AlCuCoTa [No. 216], Ir at the Co position (Ir(Co)), 1 in 8 by TASK -> calculated gap between filled and empty levels 0.061 eV